We ran HSE06 on BAlN2 (P3m1) and found that its calculated smallest valence-to-conduction band gap at the same k-point is 6.505 eV. When a 2D sheet of FeSe (+2% uniaxial strain along the shortest lattice vector) is calculated with PBE (remark: doubtful), the softest optical mode frequency at q = 0 (negative if unstable) is 142.1 1/cm. We ran BLYP on hexagonal close-packed Sn (at a pressure of 4.5 GPa) and found that its softest optical mode frequency at q = 0 (negative if unstable) is 14.86 1/cm. When CaCdAsI (P-6m2) is calculated with PBE, the average volume per atom is 35.9 Å³ per atom.